Simulation summary

Q: What does HSE06 give for ordered PbSbO₂I₀.₅Cl₀.₅ (space group Amm2, orthorhombic)?
A: The elastic-constant Debye temperature TD is 201.2 K.

Task: estimate the PET-OMat-S (machine-learned potential) result for NiRu₃Co₄Si₃Ge (space group Pm, monoclinic).
Answer: elastic-constant Debye temperature TD 439.6 K

Q: What does PBEsol give for CaCd₂TeO₆ (space group R3, rhombohedral)?
A: The elastic-constant Debye temperature TD is 419.3 K.

Q: What does r2SCAN give for LaAl (space group Cmcm, orthorhombic)?
A: The elastic-constant Debye temperature TD is 289.7 K.

Q: What does r2SCAN give for GaSiSn₂Bi₂ (space group Pm, monoclinic)?
A: The elastic-constant Debye temperature TD is 123.7 K.

Q: What does PBEsol give for Sc6NiZn5 (space group Cmmm)?
A: The elastic-constant Debye temperature TD is 377.6 K.

Q: What does PBEsol give for Y5Sc3As4P4 (space group C2/m)?
A: The elastic-constant Debye temperature TD is 408.9 K.

Task: estimate the r2SCAN result for In₅Sn₆ (space group C2/m, monoclinic).
Answer: elastic-constant Debye temperature TD 165.1 K

Task: estimate the PBEsol result for KIn₂ClBr₂ (space group I4/mmm, tetragonal).
Answer: elastic-constant Debye temperature TD 140.1 K

Q: What does PET-OMat-S (machine-learned potential) give for Cs₂AsP₂ (space group C2/m, monoclinic)?
A: The elastic-constant Debye temperature TD is 138.9 K.

Q: What does PBEsol give for ScHfP₂ (space group R-3m, rhombohedral)?
A: The elastic-constant Debye temperature TD is 438.3 K.

Q: What does HSE06 give for MnIrSi₂ (space group C2/m, monoclinic)?
A: The elastic-constant Debye temperature TD is 417.3 K.